At the DFT-HSE06 level, a neutral La antisite on the Ba site (LaBa) in rhombohedral RuLaBa₂O₆ (R-3) (cell size N_atoms = 30) (remark: not the ground state) shows a theoretical gap between filled and empty levels of 0.188 eV, a net spin moment of the cell of 8 μB and a largest spin moment on one atom of 1.852 μB.

At the DFT-r2SCAN level, hexagonal Zn₂AgCa₂P₃ (P6₃/mmc) shows a theoretical gap between filled and empty levels of 0.000 eV.

According to DFT (LDA), B substituting for S in Bi3Te2S (P-3m1) (1 in 6) has a theoretical gap between filled and empty levels of 0.000 eV.

At the DFT (LDA) level, a neutral P antisite on the Ga site (PGa) (next to 2 As and 2 P) in orthorhombic ordered GaP₀.₂₅As₀.₇₅ (Amm2) (cell size N_atoms = 32) shows a theoretical gap between filled and empty levels of 0.000 eV.